Computed values

According to r2SCAN meta-GGA, an O atom (bonded to 1 In and 3 Zn at 1.85 to 2.24 Å) in amorphous InGaZnO4 (defect-free, quenched sample 4) (remark: such values missed their lab check; a learned potential made the glass) has a quadrupole coupling C_Q of ¹⁷O of 3.17 MHz and a field-gradient asymmetry η of 0.59.